Calculated properties

Crystal; Case; Functional; Remark; Initial-state Zn 1s binding-energy shift (relative to its element's mean in the defect-free film) [eV]; Initial-state Zn 1s binding-energy shift (relative to the same atom without the defect) [eV]
amorphous InGaZnO₄; "Zn atom (bonded to 4 O; 2.11 Å from the defect) at an O vacancy (charge +2; the missing O was bonded to 1 In, 1 Ga and 2 Zn; nearest metals Ga at 2.0 Å, Zn at 2.1 Å, Zn at 2.2 Å, In at 2.4 Å and Ga at 3.5 Å)"; r²SCAN; "not checked against measurements; a learned potential made the glass; without the cell's charged background, about 0.2 eV higher per unit of positive charge; with the core hole its sign may differ"; 0.09; 0.43